We ran HSE on F on O's site next to interstitial H in MgO [Fm-3m] (charge +1, spin 1/2, about C3v symmetry, nucleus: Mg with 6 O at 2.08 to 2.12 Å, 3.59 Å from the atom with the most spin, mean of 6 alike) (remark: this charge is never the stable one; the isotropic part lacks core polarization) and found that its isotropic ²⁵Mg hyperfine coupling a is -0.71 MHz and its axial ²⁵Mg hyperfine coupling b (A∥ = a + 2b) is -0.18 MHz.